* tetragonal LaPtSi (lanthanum platinum silicide) (I4_1md, no. 109): LDA average volume per atom 21.3 Å^3/atom